Computed values

With rigid-ion Morse (force field), we obtain for O6SnSr2Ti (Fm-3m, no. 225) (remark: doubtful: the cell and its end members may not have kept one structure) a mixing energy relative to SrTiO3 and SrSnO3 in the Pm-3m structure of -2.790 meV/atom.